DFT results

Ba1 Bi1 Tl6 (Fm-3m) by r2SCAN+rVV10 -> volume 31.0 Å³ per atom
Bi2 S5 Sn2 (P-3m1) by r2SCAN+rVV10, averaged at 300 K -> direction-averaged hole mass 0.57 mₑ
Hf3 La4 O12 (R-3) by r²SCAN (remark: without LO-TO splitting) -> highest-frequency Γ mode without LO–TO splitting 761 cm^-1
Al3 Cu1 La1 (I4mm) by anisotropic Eliashberg theory in PBEsol -> superconducting transition temperature from anisotropic Eliashberg theory 0.0 K
vacancy-ordered double perovskite Rb₂PdBr₆ by r2SCAN+rVV10 -> theoretical E_gap 0.57 eV
T2-phase Ta₅GeB₂ by GGA-PBE -> ρ 14.44 g/cm^3, E_hull (compound itself excluded from the hull) -43 meV/atom, atomization energy per atom 7.71 eV per atom, Fermi-level density of states 0.34 per eV per atom
Bi1 Br1 Ca1 O2 (P2₁/m) by r2SCAN+rVV10 -> E_f -2.16 eV per atom
NaPbF3 (P63) by r²SCAN -> ε∞ (r2SCAN) 2.59
Au1 F4 Li1 (P4₂/m) by r2SCAN+rVV10 -> theoretical E_gap 3.07 eV
In1 Sb3 Te2 (P-3m1) by r2SCAN+rVV10 -> width of the spectral range with hyperbolic behavior 0.00 eV, metric chroma (C*) 2, CIELAB lightness 93, color coordinate a* -1, colour coordinate b* -1, minimum plasma energy over polarizations 3.44 eV
Ba1 Rh1 Sn3 (I4mm) by r2SCAN, for the best-conducting or the mean polarisation -> energy of the lowest-lying plasmon mode for the most conducting or the mean polarization 12.43 eV
CoSn-type NiIn by r2SCAN+rVV10 -> volume 16.8 Å³ per atom
C1 Hg2 N1 S1 (Cm) by r2SCAN+D4 -> lowest Γ-point optical vibrational wavenumber 20 cm^-1, highest phonon frequency at Γ with the non-analytical term correction 2142 cm^-1
Ge3 Te5 Tl4 (P1) by HSE06 -> theoretical E_gap 0.89 eV
Ba2PbZrO6 (P4/mbm) by r²SCAN -> low-frequency dielectric constant 32.4
CsKTeS2 (Cmc21) by r2SCAN+rVV10 -> ρ 3.69 g/cm^3, atomization energy per atom 3.05 eV per atom